DFT results

r2SCAN gives Zr2Ti5Ni2Al [P4/mbm] an average Bader charge of Zr of 0.76 e, an average Bader charge of Ti of 0.88 e, an average Bader charge of Ni of -2.21 e and an average Bader charge of Al of -1.52 e.
r2SCAN predicts that TaIrAu [Imm2, orthorhombic] has an average Bader charge of Ta of 1.56 e, an average Bader charge of Ir of -0.89 e and an average Bader charge of Au of -0.67 e.
r2SCAN predicts that Sr2CuRhO6 [I4/m, tetragonal] has an average Bader charge of Sr of 1.64 e, an average Bader charge of Cu of 1.36 e, an average Bader charge of Rh of 1.86 e and an average Bader charge of O of -1.08 e.
r2SCAN+U+rVV10 gives TiBr2Cl [Amm2] an average Bader charge of Ti of 1.81 e, an average Bader charge of Br of -0.58 e and an average Bader charge of Cl of -0.65 e.